{"compound": "In5SnBi3Te", "space_group": "P1", "method": "optB86b-vdW", "remark": "doubtful: it includes the strain energy of another functional's geometry", "formation energy per atom [eV/atom]": 0.01}